Within PBE electron-phonon scattering with PBE bands corrected to HSE06, in an energy-diffusion equation, 30 µm of 3C-GaN, doped to 2e15 cm⁻³ is found to have a drift velocity of electrons at the breakdown electric field of 1.19 10⁷ cm/s.